Simulation summary

RuF5 adsorbed on Ru(0001) precovered with 15.7 Zn per nm², 1.02 nm² cell by rev-vdW-DF2 (remark: an adsorbed state may be short-lived; it may split as it lands) => shortest adsorbate-to-substrate Ru–Zn bond distance 2.40 Å, shortest adsorbate-to-substrate F–Zn bond distance 2.08 Å, longest Ru–F bond in the adsorbed species 2.22 Å